Calculated properties

With HSE06-D3(BJ)//r²SCAN+rVV10, we obtain for the reaction Ru(tmm)(CO)3 → Ru(tmm)(CO)2* + CO (Ru(tmm)(CO)3 = tricarbonyl(trimethylenemethane)ruthenium) at a full inhibitor layer of acetylacetone (enol) (bound by Hacac + OH* → C5H7O2* + H2O; 2.0 per nm²), less one molecule per cell, on non-crystalline TiO2 with 4.1 surface OH groups per square nanometer (slab cell with a surface area of 1.46 nm²) (remark: not checked against measurements; from a constrained structure, not a true saddle; one patch of a glass that a learned potential made) a ΔETS (vs. separated reactants) of 1.03 eV, an energy barrier with respect to the adsorbed state of 1.91 eV and an inhibitor-induced shift in transition-state energy (inhibited minus uninhibited surface, each at its best site) of 0.23 eV.
Calculations on the reaction O-H* + Ru(EtCp)2 → O-Ru(EtCp)* + EtCpH (Ru(EtCp)2 = bis(ethylcyclopentadienyl)ruthenium) at a full inhibitor layer of acetic acid (bound by AcOH + OH* → C2H3O2* + H2O; 6.7 per nm²), less one molecule per cell, on non-crystalline HfO2 with 6.7 surface OH groups per square nanometer (slab cell with a surface area of 1.19 nm²) with r²SCAN+rVV10 (remark: not checked against measurements; a surface atom is drawn up, over an unknown barrier; an unconfirmed saddle; one patch of a glass that a learned potential made) yield a ΔETS (vs. separated reactants) of 1.88 eV, an energy barrier with respect to the adsorbed state of 2.57 eV and an inhibitor-induced shift in transition-state energy (inhibited minus uninhibited surface, each at its best site) of 1.21 eV.
Calculations on the reaction HfCl4 → HfCl3* + Cl* on non-crystalline Al2O3 with 7.2 surface OH groups per square nanometer (slab cell with a surface area of 1.11 nm²) with rev-vdW-DF2//r²SCAN+rVV10 (remark: r2SCAN+rVV10 missed its lab check on barriers; one patch of a glass that a learned potential made; other bonds change too; the slab has a lower form) yield a ΔETS (vs. separated reactants) of -2.03 eV.
Calculations on the reaction Si-O + H2O → Si-OH + H-O of one molecule with one Si-O bond in vitreous Si2N2O (at one 1.67 Å bond in a bridge with Si–O–Si angle 89°, chosen for an energetically low product, nearest neighbours 2 O and 2 N for the attacked Si and 2 Si for the leaving O) with r²SCAN on r²SCAN+rVV10 geometries (remark: barely checked against measurements; a learned potential made the glass; probably about 0.2 eV too low, to judge by coupled cluster on molecules; the highest of 2 saddles) yield a relative TS energy ΔETS (w.r.t. the gas-phase reactant and guest-free glass) of 1.60 eV and an activation barrier ΔE‡ referenced to the molecule's most stable precursor state at the bond of 1.30 eV.
Calculations on the reaction RuO4 → RuO3* + O* at a full inhibitor layer of CF3COOH (bound by CF3COOH → C2O2F3* + ½ H2; 6.3 per nm²) on clean ruthenium (0001) surface (slab cell with a surface area of 1.57 nm²) with optB88-vdW//r²SCAN+rVV10 (remark: not checked against measurements; the inhibitors move aside, over an unknown barrier; the top may be a constrained point on the way into the layer) yield a ΔETS (vs. separated reactants) of 2.67 eV and an inhibitor-induced shift in transition-state energy (inhibited minus uninhibited surface, each at its best site) of 7.23 eV.
Calculations on the reaction N-H* + Ru(tmm)(CO)3 → N-Ru(CO)3(tmm·H)* (Ru(tmm)(CO)3 = tricarbonyl(trimethylenemethane)ruthenium) at a full inhibitor layer of benzenethiol (bound by PhSH + NH2* → C6H5S* + NH3; 3.4 per nm²), less one molecule per cell, on non-crystalline Si3N4 with 4.3 surface NH2 and 4.3 surface NH per square nanometer (slab cell with a surface area of 1.16 nm²) with optB88-vdW//r²SCAN+rVV10 (remark: not checked against measurements; its edge-sharing tetrahedra may be unusually reactive; one patch of a glass that a learned potential made; the slab has a lower form) yield a ΔETS (vs. separated reactants) of 0.71 eV, an energy barrier with respect to the adsorbed state of 1.40 eV, an inhibitor-induced shift in transition-state energy (inhibited minus uninhibited surface, each at its best site) of 0.58 eV and a final-state energy with products adsorbed, relative to reactants at infinite separation of -0.05 eV.
With rev-vdW-DF2//r²SCAN+rVV10, we obtain for the reaction HfCl4 → HfCl3* + Cl* at a full inhibitor layer of benzotriazole (bound by benzotriazole → C6H5N3*; 2.0 per nm²) on clean tungsten (110) surface (slab cell with a surface area of 1.48 nm²) (remark: not checked against measurements) a ΔETS (vs. separated reactants) of -0.89 eV, an energy barrier with respect to the adsorbed state of 0.27 eV, an inhibitor-induced shift in transition-state energy (inhibited minus uninhibited surface, each at its best site) of 1.73 eV and a final-state energy with products adsorbed, relative to reactants at infinite separation of -1.69 eV.
With optB88-vdW//r²SCAN+rVV10, we obtain for the reaction O-H* + Mo(C6H6)2 → O-Mo(C6H6)(C6H6·H)* at a full inhibitor layer of (dimethylamino)trimethylsilane (bound by SiMe3(NMe2) + H* → SiC3H9* + C2H7N; 2.8 per nm²), less one molecule per cell, on non-crystalline SiO2 with 4.1 surface OH groups per square nanometer (slab cell with a surface area of 1.45 nm²) (remark: not checked against measurements; a structure isn't fully relaxed; one patch of a glass that a learned potential made; the slab has a lower form) a ΔETS (vs. separated reactants) of 1.17 eV, an inhibitor-induced shift in transition-state energy (inhibited minus uninhibited surface, each at its best site) of 1.58 eV and a final-state energy with products adsorbed, relative to reactants at infinite separation of -0.26 eV.
Calculations on the reaction Hf(OiPr)4 → Hf(OiPr)3* + OiPr* (Hf(OiPr)4 = tetraisopropoxohafnium) on non-crystalline Ta2O5 with 4.7 surface OH groups per square nanometer (slab cell with a surface area of 1.27 nm²) with ωB97M-V//r²SCAN+rVV10 (remark: r2SCAN+rVV10 missed its lab check on barriers; crowded by its periodic images; one patch of a glass that a learned potential made; the saddle may be that of another motion; the slab has a lower form) yield a ΔETS (vs. separated reactants) of -2.05 eV.
Calculations on the reaction SiMe2(NMe2)2 → SiMe2(NMe2)* + NMe2* (dissociative adsorption) on clean TiN(100) (lateral cell area of 1.16 nm²) with r²SCAN+rVV10 (remark: this method missed its lab check on barriers; crowded by its periodic images) yield a relative energy of the transition state (zero = separated reactants) of -1.02 eV and a reverse activation barrier Ea(rev) of 0.24 eV.
With rev-vdW-DF2 on r²SCAN+rVV10 geometries, we obtain for the reaction Si-CH3 + NH3 → Si-NH2 + CH4 of one molecule with one Si-CH3 bond in hydrogenated amorphous silicon carbonitride (SiCN:H) with 39% H (modelled as Si36N22C28H54) (at one 1.87 Å bond picked for a low transition state, with the attacked Si bonded to 2 N and 2 C, and the leaving C to 3 H and 1 Si at angles of 109°, 110° and 114° to the bond) (remark: barely checked against measurements; the glass is a bond-switching model; probably about 0.2 eV too low, to judge by coupled cluster on molecules) a relative TS energy ΔETS (w.r.t. the gas-phase reactant and guest-free glass) of 1.47 eV and an activation barrier ΔE‡ referenced to the molecule's most stable precursor state at the bond of 1.70 eV.
With rev-vdW-DF2 on r²SCAN+rVV10 geometries, we obtain for the reaction Mg-O + H2O → Mg-OH + H-O of one molecule with one Mg-O bond in vitreous CaMgSi2O6 (at one 1.97 Å bond picked as typical, with the attacked Mg bonded to 6 O, and the leaving O to 1 Si, 1 Mg and 1 Ca at angles of 101° and 129° to the bond) (remark: barely checked against measurements; a learned potential made the glass; other bonds change too; probably about 0.2 eV too low, to judge by coupled cluster on molecules; the search is unsure in glasses with a metal; the attacked bond doesn't fully break) a relative TS energy ΔETS (w.r.t. the gas-phase reactant and guest-free glass) of 0.41 eV.
Calculations on the reaction Si-H + H2S → Si-SH + H2 of one molecule with one Si-H bond in hydrogenated amorphous silicon nitride (SiN:H) with 20% H (modelled as Si44N62H26) (lowest found in a search over such bonds) with PBE0-D3(BJ) on r²SCAN+rVV10 geometries (remark: barely checked against measurements; the glass is a bond-switching model; probably about 0.2 eV too low, to judge by coupled cluster on molecules) yield a relative TS energy ΔETS (w.r.t. the gas-phase reactant and guest-free glass) of 0.95 eV.
With rev-vdW-DF2//r²SCAN+rVV10, we obtain for the reaction [C6H13S]* + Ru(EtCp)2 → EtCp* + [C6H13S]Ru(EtCp) (Ru(EtCp)2 = bis(ethylcyclopentadienyl)ruthenium) at a full inhibitor layer of hexanethiol (bound by HexSH → C6H13S* + ½ H2; 6.1 per nm²), less one molecule per cell, on clean copper (111) surface (slab cell with a surface area of 1.48 nm²) (remark: not checked against measurements; a lower path may exist; an inhibitor lifts off the surface, over an unknown barrier; from a constrained structure, not a true saddle) a ΔETS (vs. separated reactants) of 5.87 eV and an energy barrier with respect to the adsorbed state of 6.41 eV.
With PBE0-D3(BJ) on r²SCAN+rVV10 geometries, we obtain for the reaction Si-O + H2O → Si-OH + H-O of one molecule with one Si-O bond in amorphous SiO2 with one OH group per six Si atoms (Si36O75H6 model) (site selected for a low-lying product state, Si–O distance 1.62 Å, first shell of 4 O for the attacked Si and 2 Si for the leaving O, Si–O–Si = 152°) (remark: barely checked against measurements; the glass is a bond-switching model; probably about 0.2 eV too low, to judge by coupled cluster on molecules) a relative TS energy ΔETS (w.r.t. the gas-phase reactant and guest-free glass) of 0.95 eV and an activation barrier ΔE‡ referenced to the molecule's most stable precursor state at the bond of 1.67 eV.
With rev-vdW-DF2//r²SCAN+rVV10, we obtain for the etch step (*Si)SiI3 + I(g) → *Si• + SiI4(g) (I• breaking the last Si-Si back bond) on Si(111) with one H on each top Si atom (A = 1.15 nm² per surface cell) (remark: r2SCAN+rVV10 missed its lab check on barriers; a lower path may exist; its electronic state is in doubt; semilocal DFT tends to lower or remove radicals' barriers; without the halogen atom's spin-orbit coupling) an apparent activation barrier relative to the separated reactants of 0.30 eV.